crystal	space group	theory	remark	result
TlErP2Se6	P2_1	r2SCAN+rVV10 and r2SCAN	signs depend on the cell's orientation	piezoelectric stress constant (e14) 0.09 C/m2; piezoelectric stress constant (e16) -0.08 C/m2; piezoelectric stress constant (e21) -0.10 C/m2; piezoelectric stress constant (e22) -0.11 C/m2; piezoelectric stress constant (e23) -0.03 C/m2; piezoelectric stress constant (e25) 0.09 C/m2
Ga2TeSe2	I4_1md	r2SCAN+rVV10 and r2SCAN	signs depend on the cell's orientation	piezoelectric stress constant (e15) -0.04 C/m2; piezoelectric stress constant (e31) -0.09 C/m2; piezoelectric stress constant (e33) 0.04 C/m2
ordered CuGaTe1.5Se0.5	C2	r2SCAN+rVV10 and r2SCAN	signs depend on the cell's orientation	piezoelectric stress constant (e14) -0.06 C/m2; piezoelectric stress constant (e16) 0.08 C/m2; piezoelectric stress constant (e21) 0.10 C/m2; piezoelectric stress constant (e22) 0.00 C/m2; piezoelectric stress constant (e23) -0.04 C/m2; piezoelectric stress constant (e25) -0.06 C/m2
GaAlTeO6	P4_2nm	r2SCAN	signs depend on the cell's orientation	piezoelectric stress constant (e15) 0.03 C/m2; piezoelectric stress constant (e31) 0.01 C/m2; piezoelectric stress constant (e33) 0.01 C/m2